Calculated properties

PET-OMAD-S (machine-learned potential) gives Y2SbTe [P4/mmm] (remark: without LO-TO splitting) a highest phonon wavenumber at q = 0 (without LO–TO splitting) of 181 1/cm. PBEsol gives Zn2SiF8 [C2/m] (remark: without LO-TO splitting) a highest phonon wavenumber at q = 0 (without LO–TO splitting) of 703 1/cm. PET-OMat-S (machine-learned potential) predicts that the Zr-Rh-Pd-Al compound ZrRhPdAl [I-4m2] (remark: without LO-TO splitting) has a highest phonon wavenumber at q = 0 (without LO–TO splitting) of 284 1/cm. PBEsol gives ScZrZn2 [Cmcm] (remark: without LO-TO splitting) a highest phonon wavenumber at q = 0 (without LO–TO splitting) of 268 1/cm.